Compound & Symmetry & Method & Hole mass (harmonic mean over directions) [m_e] \\
\hline
LiLa₄AuO₈ & Cmmm, #65 & DFT-LDA & 1.075 \\
Al7P2As5 & R3m & DFT-LDA & 0.259 \\